{"compound": "N-doped amorphous In-Zn-O (one N_O, In:Zn = 1:2)", "method": "HSE06 (relaxed in HSE06)", "remark": "a learned potential made the glass; not checked against measurements, and a related check on crystals missed", "configurational standard deviation over sites of the effective U [eV]": 0.57}